When a surface O atom (bonded to H and Ga, and to Si of the adsorbate; donating an H bond to O; 0.2 Å above the adsorbate-free surface's top heavy atom) beside intact adsorbed trisilylamine on amorphous InGaZnO4 with 6.9 OH per nm² (coverage 0.86 per nm²) is calculated with PBEsol ΔSCF on r²SCAN+rVV10 geometries (remark: its lab check passed, but had no case like this; one small patch, and a learned potential made the glass; the surface is metastable, as it has a lower form; at best metastable, as a reacted form is lower), the O 1s core-level binding energy (CLBE, from the surface's pre-adsorption vacuum level, aligned to one measured peak) is 536.87 eV and the O 1s core-level shift with respect to the substrate line is 2.23 eV.
When the loss of one H atom from adsorbed CH2CCHCCH2 to the Al/Rh-terminated RhAl(110) surface, leaving CH2CCHCCH* and H* is calculated with harmonic transition-state theory on rev-vdW-DF2 (remark: this method missed its lab check on barriers; the barrier may be far too high, as the path may not begin at the reactant's lowest pose), the lg(k_fwd/s⁻¹) at 200 °C is 5.4, the lg(k_fwd/s⁻¹) at 300 °C is 6.8, the lg(k_fwd/s⁻¹) at 400 °C is 7.8 and the 300 °C reverse rate constant per site at unit coverages, log10(k/s⁻¹) is 7.1.
When Si–O bond cleavage in the low-k organosilicate cluster model Si(OSiH3)2(CH3)–OSiH3 by HF with H3PO4 in aqueous solution (1 M pre-complexed etchant, +3 explicit H2O, associative route) is calculated with r²SCAN-D4/SMD//B3LYP-D4 (remark: this method missed its lab check; in ωB97M-V/SMD it lies below a neighboring minimum, so is no barrier from that side), the G(TS2, 2 H transfers) − G(separated reactants) at 25 °C is 55.7 kJ mol⁻¹.
We ran r²SCAN on the asymmetric 35.4° grain boundary (1 -4 1)/(-11 -4 5) (Σ27) in CsCl-type RuAl (remark: not checked against measurements) and found that its interfacial energy of the grain boundary is 1.78 J m⁻².